First-principles data

CH3C(C)CH2 on Ni(111) was studied in rev-vdW-DF2, where its minimum bond length from adsorbed-species carbon to surface nickel equals 1.83 Å, its longest C-C bond length in the adsorbate equals 1.50 Å and its d_max(C-H) within the adsorbate equals 1.13 Å.